Computed values

Within rev-vdW-DF2, a 3 ML film of MoS₂ with layer sequence (AbA)(BcB)(CaC) (sites labeled bottom to top, uppercase for anions and lowercase for cations) (remark: not checked against measurements; this method probably binds layers somewhat too strongly) is found to have an interlayer binding energy (per interface) of 22.62 meV/Å². Within HSE06 on r2SCAN+rVV10 geometries, HfO₂ (tetragonal, P42/nmc) with [Y] = 12.5% of cation sites, compensating [V_O] = 3.12% of O sites and the dopants filling consecutive cation planes normal to the FE-phase b axis one by one (fully relaxed Hf₂₈Y₄O₆₂ supercell) (remark: not checked against measurements; the tetragonal cell is distorted, and is tetragonal only on average) is found to have a highest filled level relative to the polar Pca21 phase's (aligned at the anions) of -0.10 eV and a lowest empty level relative to the polar Pca21 phase's (aligned at the anions) of 0.48 eV. The reaction Si-N + HBr → Si-Br + H-N of one molecule with one Si-N bond in amorphous Hf2Si2O5N2 (mean over 3 typical bonds) was studied in r2SCAN+rVV10 (remark: this method missed its lab check on reaction energies; a learned potential made the glass; the search is unsure in glasses with a metal; many such bonds gave no path; at some sites the attacked bond doesn't fully break), where its reaction energy (from the free gas and the empty glass, negative if favourable) equals 0.51 eV. Within harmonic transition-state theory on rev-vdW-DF2, the reaction Co(tmeda)Cl2* → CoCl2* + tmeda* on Co/Si-terminated CoSi(100) precovered with 10.2 H per nm² (1.56 nm² cell, tmeda: tetramethylethylenediamine) (remark: this method missed its lab check on clean surfaces' barriers; the barrier may be too high, as the path starts above the reactants' lowest state; only an estimate, as no saddle converged; may be too fast, as any rise to the separated fragments isn't counted) is found to have a log10 of the forward rate constant in s⁻¹ (200 °C) of 8.1, a log10 of the forward rate constant in s⁻¹ (300 °C) of 9.5, a log10 of the forward rate constant in s⁻¹ (400 °C) of 10.5 and a log10 of the reaction probability per collision from the gas (300 °C, if the layer doesn't block it) of -0.1. Within HSE06 at r2SCAN's lattice, a pair made of interstitial H and Li incorporated on the Mg sublattice in MgO (charge 0, Cs symmetry, local vibrational mode: the 2nd highest of 2, a bend or wag of H across its bond to O) is found to have a harmonic wavenumber of 1226 cm-1. An ordered monolayer of the carboxylic acid C8H8O2 (R-COOH → RCOO* + ½ H2, R = benzyl) on adsorbate-free Mo(110) surface (3.58 molecules per square nanometre, with 1 in the computational cell) was studied in BEEF-vdW on rev-vdW-DF2 geometries (remark: not checked against measurements; a carboxylate has bent over, and binds through its carbon too), where its reaction energy per molecule (from the uncoated surface and the gas, negative if favourable) equals -2.06 eV. a bilayer of HfSSe (Se-Hf-S from the bottom) on HfSSe (S-Hf-Se from the bottom) sliding from AbC AbC to AbC BcA stacking (sites labeled bottom to top, uppercase for anions and lowercase for cations) was studied in rev-vdW-DF2 (remark: not checked against measurements), where its lattice constant (fixed at the lone layer's) equals 3.675 Å. Within TASK on r2SCAN geometries, Ge-substituted AlAs (F-43m, As-site dopant fraction 6.25%, dopant concentration 1.4×10²¹ cm⁻³) (periodic neutral impurities, r2SCAN lattice of the undoped host, spin-orbit coupling neglected) (remark: not checked against measurements) is found to have a Fermi level below the valence band edge (undoped host with as many holes in rigid bands) of 0.232 eV and a density of states at the Fermi level (undoped host with as many holes in rigid bands) of 8.8e+21 per eV per cm³. Within PBEsol on r2SCAN geometries, Os diffusion via vacancies in cubic Au (space group Fm3̄m) (on the Au sublattice, in a pair with one Au vacancy) (remark: not checked against measurements) is found to have a top of the highest hop in which the guest moves (above the lowest guest-vacancy pair) of 1.82 eV. an additional N atom in a-TiN (averaged over structural models, ZPE neglected) was studied in RPBE on rescaled r2SCAN geometries (remark: not checked against measurements; a most stable site has a host atom moved to another place, and a lower one may have been missed; exchange with the host's own atoms wasn't searched, and may be easier; for H in metallic glasses such barriers are mostly above the measured ones; a learned potential made the glass), where its activation energy of diffusion equals 3.27 eV. A pair made of a substitutional Ga impurity and a substitutional Au impurity in Si (μ_tot(q = -1) = 1 μB, μ_tot(q = -2) = 0 μB) was studied in DD-r2SCAN + one-dimensional multiphonon theory with HSE06 coupling (remark: such values missed their lab check badly, and real capture can be far faster), where its direct multiphonon capture cross-section at 300 K (electron capture at charge -1) equals 1e-17 cm². Within r2SCAN+rVV10, the reaction Si-O + H2S → Si-SH + H-O of one molecule with one Si-O bond in BPSG (Si₂₈B₆P₄O₇₅ model, Si:B:P = 14:3:2) (in the product state after cleavage of one typical Si–O bond (length 1.62 Å, Si–O–Si angle 143°, Si center bound to 4 O, departing O to 2 Si)) (remark: the glass is a bond-switching model) is found to have a distance from the attacked Si to the leaving O of 2.77 Å, a distance from the attacked Si to the molecule's S of 2.11 Å, a distance from the molecule's S to the transferred H of 3.46 Å and a distance from the leaving O to the transferred H of 0.98 Å. Ru(0001) with a quarter monolayer of I was studied in r2SCAN+rVV10 (remark: the slab's magnetism may be an artefact; the added element's arrangement is assumed), where its work function equals 4.19 eV. A pair made of Y incorporated on the Zr sublattice and N incorporated on the O sublattice in zircon-type ZrSiO₄ (charge q = 0, electron spin 1, symmetry ≈ Cs) was studied in PBEsol on HSE06 geometries, where its net spin on all the N atoms equals 1.52 electrons, its net spin on all the O atoms equals 0.48 electrons, its net spin on all the Si atoms equals 0.00 electrons, its net spin on all the Y atoms equals 0.01 electrons and its net spin on all the Zr atoms equals -0.01 electrons. Within HSE06//r2SCAN+rVV10, Cl adsorbed on clean diamond C(100)-2×1 with unbuckled dimers, 2.0 atoms/nm² (1.01 nm² surface cell) (remark: r2SCAN+rVV10 missed its lab check on level shifts; r2SCAN+rVV10's magnetism here may be an artefact) is found to have a shift of the vacuum level from the unmodified surface (against the potential deep in the slab) of 0.09 eV. A pair made of an Al-site vacancy and Si incorporated on the Al sublattice in AlN (charge 0, spin 1, about C1 symmetry, nucleus: N with 3 Al at 1.86 to 1.89 Å, 3.51 Å from the atom with the most spin) was studied in r2SCAN on HSE06 geometries (remark: in a test radical the isotropic part was over 25% off the all-electron value), where its isotropic ¹⁴N hyperfine coupling a equals 25.0 MHz and its axial ¹⁴N hyperfine coupling b (A∥ = a + 2b) equals 17.4 MHz. A Zn atom (bonded to 4 O at 1.87 to 2.03 Å) in a-InZnO (In:Zn = 1:3) (defect-free, melt-quenched sample 7) was studied in LAK on r2SCAN geometries (remark: such values missed their lab check; a learned potential made the glass), where its quadrupole coupling C_Q of ⁶⁷Zn equals -22.7 MHz. CF2CCHCCF adsorbed on Al/Cu-terminated θ-CuAl2(101) was studied in optB88-vdW//rev-vdW-DF2 (remark: the same calculation in rev-vdW-DF2 missed its lab check), where its adsorption energy (negative if bound) equals -3.96 eV and its formation energy (against HF(g), CH4(g) and H2(g)) equals 8.53 eV. An O atom (bonded to 2 Ga and 1 Zn; 2.53 Å from the defect) at an O vacancy holding one H (charge +1; as H on metal; the missing O was bonded to 1 Ga and 2 Zn; nearest metals Zn at 2.0 Å, Ga at 2.1 Å, Zn at 2.3 Å, Ga at 2.9 Å and Ga at 3.2 Å) in a-GaZnO (Ga:Zn = 1:1) was studied in LAK on r2SCAN geometries (remark: such values missed their lab check; a learned potential made the glass), where its quadrupole coupling C_Q of ¹⁷O equals 5.25 MHz. the bimolecular gas-phase exchange MoI₄ + Zn(C₂H₅)₂ → Mo(C₂H₅)I₃ + Zn(C₂H₅)I was studied in transition-state theory with Eckart tunneling on PBE0-D3(BJ)//ωB97X-D3(BJ) (remark: not checked against measurements; overstated, as the saddle lies below the reactants), where its log10 of the rate constant in cm³ molecule⁻¹ s⁻¹ (100 °C, high-pressure limit) equals -13.9, its log10 of the rate constant in cm³ molecule⁻¹ s⁻¹ (200 °C, high-pressure limit) equals -14.3, its log10 of the rate constant in cm³ molecule⁻¹ s⁻¹ (300 °C, high-pressure limit) equals -14.5 and its log10 of the rate constant in cm³ molecule⁻¹ s⁻¹ (400 °C, high-pressure limit) equals -14.7. The added Zr atom (originally bonded to 6 F) carrying 2 tfac (the surface has 2 F fewer; tfac = trifluoroacetylacetonate) on β-ZrF4(100) with one added ZrF4 unit (1.54 nm² cell) was studied in r2SCAN+rVV10, where its Bader charge of the Zr atom equals 2.81 e, its total Bader charge of the ligands equals -1.17 e, its outward displacement of the Zr atom equals 0.36 Å, its length of the Zr atom's shortest bond to the surface equals 2.04 Å and its number of the Zr atom's remaining bonds to the surface equals 3. Within ωB97X-D3(BJ), the gas-phase protolysis SiHCl2NH2 + NH3 → SiHCl(NH2)2 + HCl is found to have an activation entropy at 298 K and 1 bar (from separated reactants, singlet path) of -162.3 J/(mol K) and a zero-point contribution to the activation enthalpy (from separated reactants, singlet path) of 1.3 kJ/mol. the sublimation 2 MoSF4(s) → Mo2F8S2(g) (chain structure, space group Pca21, 24 formula units per primitive cell) was studied in PBE0-D4//rev-vdW-DF2 (remark: the same calculation in rev-vdW-DF2 missed its lab check on differences between like compounds; the volume may be wrong, to judge by measurements), where its static sublimation energy (no vibrations) equals 104.3 kJ/mol and its sublimation enthalpy at 298 K (estimated as the static energy minus 2RT) equals 99.3 kJ/mol. Within r²SCAN, the (111) face of cubic CuZn (space group Pm3̄m) (16.9 Å slab model cleaved along a stepped path, 4.13 Å by 7.15 Å cell, Zn atom 0.30 Å deeper than the atom nearest the vacuum) (remark: may depend on the slab's thickness) is found to have a Bader charge of 0.17 e and a shortest Zn-Cu distance of 2.468 Å. Within one-shot HSE06 on r2SCAN+rVV10 orbitals and geometries, a t-Hf₀.₅Zr₀.₅O₂ (001) slab in vacuum (P42/nmc, 6 cation layers) (hkl relative to a 3.6 Å × 3.6 Å × 5.2 Å cell, alternating Hf and Zr cation planes, each surface covered with 4 H₂O per 26 Å² cell) (remark: not checked against measurements; it may have no barrier to the lower form; some molecules are loosely bound and turn easily; sensitive to the arrangement of H; only metastable; the k-mesh can miss a band edge) is found to have an electron affinity (from the bulk band edge, face with the higher vacuum level) of 2.26 eV and an electron affinity (from the bulk band edge, face with the lower vacuum level) of 2.18 eV. Within binary-encounter-Bethe (BEB) theory on Hartree-Fock orbitals with an ωB97M-V threshold, gaseous SnEt2Cl (name: chlorodiethyltin) (remark: this method missed its lab check) is found to have a peak total electron-impact ionization cross section of 18.3 Å². Within PBE0-D3(BJ)//ωB97X-D3(BJ), the oxidative addition IrH(PF₃)₃(g) + N₂H₄(g) → IrH(NH₂)₂(PF₃)₃(g) (remark: the same calculation in ωB97M-V missed its lab check on transition metals' reaction enthalpies; a species has a lower, rearranged form; strong spin-orbit coupling is left out; a species is a high-lying triplet, not what would really form) is found to have a reaction enthalpy at 298 K of 100.7 kJ/mol. Within HSE, interstitial Ir in GaAs (charge +2, spin 1/2, about Cs symmetry, nucleus: Ir with 4 As at 2.42 to 2.46 Å and 1 Ga at 2.43 Å, part of the defect and with the most spin) (remark: transition-metal guests' couplings missed their lab check; much of the isotropic part may be the PAW potential's error; the PAW potential made test molecules' isotropic parts too large; the orbital term is left out, and may be large; the isotropic part lacks core polarization; in a test radical the isotropic part was over 25% off the all-electron value) is found to have a principal ¹⁹³Ir hyperfine value (smallest in size) of 2.91 MHz, a principal ¹⁹³Ir hyperfine value (middle in size) of -44.6 MHz and a principal ¹⁹³Ir hyperfine value (largest in size) of -60.4 MHz. Cl on O's site in amorphous In-Ga-Zn oxide (In:Ga:Zn = 2:1:1) was studied in HISS (remark: a learned potential made the glass; not checked against measurements; a lower hop is often missed; one hop doesn't show how mobile it is), where its standard deviation over sites of the lowest single-hop barrier (charge +1, Cl moves to another place) equals 0.82 eV. A C atom (bonded to H, 2 C and Co; one of 5 alike) of intact adsorbed CoCp(CO)2 on clean GaN(101̄0) surface (surface concentration Γ = 1.01 nm⁻²) was studied in HSE06 ΔSCF on r2SCAN+rVV10 geometries (remark: not checked against measurements), where its core-level C 1s binding-energy shift (relative to C bonded to H, 2 C and Co in gaseous CoCp(CO)2) equals -0.67 eV. Within RPBE//rev-vdW-DF2, the reaction SiH2Cl2* → SiH2Cl* + Cl* on Ni/Si-terminated NiSi(111) precovered with 1.7 CH2CHCH2 per nm² (1.16 nm² cell) (remark: the saddle is mainly another motion than the bond's breaking; the clean surface's value is doubtful) is found to have an energy of the transition state less that on the clean surface, both relative to the gas of -0.13 eV. dissociation of I from adsorbed SiI₂OC(CH₃)(CHC(CH₃)(O)), leaving SiIOC(CH₃)(CHC(CH₃)(O))* with I* also adsorbed, on the Co/Si-terminated (110) facet of CoSi₂ was studied in optB88-vdW//rev-vdW-DF2 (remark: not checked against measurements), where its reaction energy (each species adsorbed separately) equals -0.21 eV.